Mo(NH₃)(PF₃)* → Mo(PF₃)* + NH₃* on the Mo/N-terminated β-Mo₂N(001) surface; r2SCAN+rVV10//rev-vdW-DF2 (remark: this method puts whole depositions too far uphill; the program warned about an electronic state); reaction energy (each species adsorbed separately) -0.29 eV
the reaction CF* → C* + F* on Pt(111); rev-vdW-DF2 (remark: not checked against measurements); reaction energy (each species adsorbed separately) 1.13 eV